Q: What does PBEsol at r²SCAN's lattice give for Ca on Ga's site next to Si on Ga's site in wurtzite GaN in P63mc (charge 0, C1 symmetry)?
A: The average distance between the defect Si atom and 2 neighboring N atoms is 1.755 Å.